Calculated properties

K₂NbCl₂Br₄ in C2/m, No. 12, under an applied pressure of 1.5 GPa; LDA; mean density of states in a window of roughly ±0.2 eV centred on EF: 0.942 states/eV per atom
BaCaP in P4/nmm, No. 129; mBEEF; mean density of states in a window of roughly ±0.2 eV centred on EF: 0.991 states/eV per atom
CaCuO₂ in Cmmm, No. 65, under an applied pressure of 4 GPa; r2SCAN; mean density of states in a window of roughly ±0.2 eV centred on EF: 0.269 states/eV per atom
SrIr₂P₂ in I4/mmm, No. 139, +3% axial strain in the [110] direction; SG4; mean density of states in a window of roughly ±0.2 eV centred on EF: 0.400 states/eV per atom; ΔE vs. the undeformed cell: 13.28 meV/atom; uniaxial normal stress (compression negative): 7.485 GPa
Ti6CrSb2 in Amm2, +2% uniaxial strain along [001]; OFR2; mean density of states in a window of roughly ±0.2 eV centred on EF: 1.030 states/eV per atom
Ti₅Rh₃ in Im-3m, No. 229; LDA+SOC; mean density of states in a window of roughly ±0.2 eV centred on EF: 1.152 states/eV per atom
SrAu₂GaAl in I-4m2, No. 119, same cell size and shape as SrPt₂GaAl; BLYP; mean density of states in a window of roughly ±0.2 eV centred on EF: 0.480 states/eV per atom
Sc₃CoAg₂ in P4/mmm, No. 123, +2.25% biaxial strain parallel to (001), zero out-of-plane strain; PBEsol; mean density of states in a window of roughly ±0.2 eV centred on EF: 0.856 states/eV per atom; spin polarisation near the Fermi level: 0.36 %; largest single-site spin moment (m_max): 0.761 μB; E_MAE (easy axis > 0): 0.008 meV/atom; magnetocrystalline anisotropy energy density (positive for an easy axis): 0.070 MJ/m³; orbital magnetic moment of the most magnetic element: 0.046 μB
YTiAu₆ in Pmm2, No. 25; LDA; mean density of states in a window of roughly ±0.2 eV centred on EF: 0.529 states/eV per atom
CdRhCo₂C in P4/mmm, No. 123; LDA; mean density of states in a window of roughly ±0.2 eV centred on EF: 0.863 states/eV per atom; spin polarisation near the Fermi level: -59.34 %; largest single-site spin moment (m_max): 0.482 μB
Ag4Au4Al in Cm; mTASK; mean density of states in a window of roughly ±0.2 eV centred on EF: 0.252 states/eV per atom
TaGeAs in P4/nmm, No. 129; r2SCAN; mean density of states in a window of roughly ±0.2 eV centred on EF: 0.240 states/eV per atom
LiBi in R-3m, No. 166; r2SCAN; mean density of states in a window of roughly ±0.2 eV centred on EF: 0.337 states/eV per atom; average Fermi velocity: 10.15 10⁵ m/s
MgAu5Hg2 in I4/mmm; PBEsol; mean density of states in a window of roughly ±0.2 eV centred on EF: 0.310 states/eV per atom
ZrCuSiP in P4/nmm, No. 129; LDA; mean density of states in a window of roughly ±0.2 eV centred on EF: 0.177 states/eV per atom
MoRu₂Al₆ in Fmmm, No. 69; vdW-DF3-opt1; mean density of states in a window of roughly ±0.2 eV centred on EF: 0.694 states/eV per atom
WC (tungsten monocarbide) in P6₃/mmc, No. 194; PBEsol; mean density of states in a window of roughly ±0.2 eV centred on EF: 0.280 states/eV per atom; GH: 260.8 GPa; polycrystalline Young's modulus (Hill): 642.9 GPa; energy relative to the WC-type phase: 204.9 meV/atom; Hill-averaged Poisson ratio: 0.233; longitudinal sound speed in the polycrystalline material: 6.915 km s⁻¹; vs measured: WC (P-6m2): shear modulus 270 GPa (ceramic, typical value), Poisson's ratio 0.194, longitudinal speed of sound 7060 m/s (ceramic, hot-pressed armor-grade); WC (hexagonal, P-6m2): Young's modulus 669 GPa
MnTiCu in P4/nmm; PBEsol; mean density of states in a window of roughly ±0.2 eV centred on EF: 0.831 states/eV per atom
Ru₂B₃ in P6₃/mmc, No. 194, +1% (11-20) biaxial strain; r2SCAN; mean density of states in a window of roughly ±0.2 eV centred on EF: 0.198 states/eV per atom; ΔE vs. the undeformed cell: 3.969 meV/atom; avg. in-plane stress (+ = tension): 6.853 GPa
ordered Ta₀.₅Nb₁.₅CN in P3m1, No. 156; GAM; mean density of states in a window of roughly ±0.2 eV centred on EF: 0.544 states/eV per atom
NiAl₂ in C2/m, No. 12, +0.75% (100) biaxial strain; PBEsol; mean density of states in a window of roughly ±0.2 eV centred on EF: 0.414 states/eV per atom; ΔE vs. the undeformed cell: 0.988 meV/atom; avg. in-plane stress (+ = tension): 1.701 GPa
Ta5VCoSb in Pmm2; HSE06; mean density of states in a window of roughly ±0.2 eV centred on EF: 0.641 states/eV per atom; spin polarisation near the Fermi level: 11.25 %; largest single-site spin moment (m_max): 2.175 μB
ordered Sn₀.₅Si₃.₅C in Cm, No. 8, +0.8% (001) biaxial strain; GFN1-xTB (tight binding); mean density of states in a window of roughly ±0.2 eV centred on EF: 0.043 states/eV per atom
FeMnPtAu5 in Pmm2; PBEsol; mean density of states in a window of roughly ±0.2 eV centred on EF: 0.661 states/eV per atom; spin polarisation near the Fermi level: -54.07 %; GH: 37.22 GPa; polycrystalline Young's modulus (Hill): 104.1 GPa; largest single-site spin moment (m_max): 3.841 μB; Hill-averaged Poisson ratio: 0.399